{"compound": "A15 Nb3Al", "space_group": "Pm-3n", "system": "aluminum-site palladium (PdAl), 1-in-16 replacement", "method": "DFT (r2SCAN)", "density of states N(E) averaged over approximately EF ± 0.4 eV [states/eV per atom]": 1.144}
{"compound": "Ge6Si5C3", "space_group": "Cm", "system": "neutral germanium self-interstitial (Ge(i)), 28-atom simulation cell", "method": "DFT (r2SCAN)", "density of states N(E) averaged over approximately EF ± 0.4 eV [states/eV per atom]": 0.112}
{"compound": "Zr2AgIn", "space_group": "P4/mmm", "system": "neutral oxygen at an interstitial site (O(i)), 32-atom simulation cell", "method": "DFT-PBEsol", "density of states N(E) averaged over approximately EF ± 0.4 eV [states/eV per atom]": 0.751}
{"compound": "In4N2PAs", "space_group": "R3m", "method": "r²SCAN+SOC", "density of states N(E) averaged over approximately EF ± 0.4 eV [states/eV per atom]": 0.086}
{"compound": "LaFe2PN", "space_group": "Cmcm", "method": "DFT (r2SCAN)", "density of states N(E) averaged over approximately EF ± 0.4 eV [states/eV per atom]": 0.738}
{"compound": "Zr2TaMoC4", "space_group": "P1", "system": "neutral Mo-on-Zr antisite (site 1 of 2), 32-atom cell", "method": "DFT-PBEsol", "density of states N(E) averaged over approximately EF ± 0.4 eV [states/eV per atom]": 0.337}
{"compound": "Sr2AuAl7", "space_group": "P4mm", "system": "aluminum-site gallium (GaAl) (site 1 of 5), 1-in-28 replacement", "method": "HISS", "density of states N(E) averaged over approximately EF ± 0.4 eV [states/eV per atom]": 0.235}
{"compound": "Ti3Nb2VN6", "space_group": "Pmm2", "method": "DFT-PBEsol", "density of states N(E) averaged over approximately EF ± 0.4 eV [states/eV per atom]": 0.498}